ordered W0.75Mo0.25Se1.5Te0.5 (#25) by PBE+D3(BJ) => Hill shear modulus 42.29 GPa, VRH Young's modulus 100.6 GPa, Poisson's ratio from the Hill-averaged bulk and shear moduli 0.190
RuNiGe4 (#166), +2% biaxial strain in the (11-20) plane by DFT (PBEsol) => strain perpendicular to the (11-20) plane -2.809 %
4H-SiC (P63mc), started as P63mc by PET-OMAD-S+D3(BJ) (machine-learned potential) => relative energy E_rel (reference: P3m1 structure) 0.04 meV atom⁻¹
ordered AlP0.5As0.5 (#115) by DFT (PBEsol) => volume per atom 21.7 Å3/atom
1T-HfS2, -1% uniaxial strain along [1-100] by GLLB-SC => m_h* (harmonic average over directions) 0.736 m_0
ordered W0.75Mo0.25Se2 (#25) by DFT-LDA => theoretical bandgap energy 0.87 eV
NaAg2PS4 (#112) by DFT-LDA => CBM effective mass 0.24 m_0
BaHgTe2 (#166) by WC => formation energy -0.77 eV per atom
BaCuSnO4 (I4mm) by PET-OMAD-S (machine-learned potential) => volume per atom 13.5 Å3/atom
CuAu-ordered In0.5Ga0.5Sb by DFT (PBEsol) (remark: doubtful: it includes the strain energy of another functional's geometry) => relative energy E_rel (reference: P3m1 structure) -15.38 meV atom⁻¹
Sc2GeSiO7 (#8) by DFT (PBEsol) => CBM effective mass 2.20 m_0
BaSnBr4 (#129) by rVV10 => CBM effective mass 0.56 m_0